Computed values

Crystal & System & Theory & Remark & avg. reaction energy, zero to current coverage [eV] \\
\hline
initially unpassivated, dimerized silicon (100) in the buckled p(2×2) structure, after adsorbing 8.5 chlorine atoms per nm² & reaction HCl(g) → Cl(surface) + 1/2 H2(g), in-plane supercell area: 1.18 nm2 & RPBE//r2SCAN+rVV10 & r2SCAN+rVV10 missed its lab check on metals; a rebuilt layer, which a real surface needn't reach & -1.08 \\
NiSi(010) (Pnma, b < a and b < c) with 10.6 Br atoms per nm² adsorbed on the clean surface & reaction Br(g) → Br(surface), in-plane supercell area: 1.13 nm2 & RPBE//r2SCAN+rVV10 & not checked against measurements; a rebuilt layer, which a real surface needn't reach; the starting surface has a lower form & -2.19 \\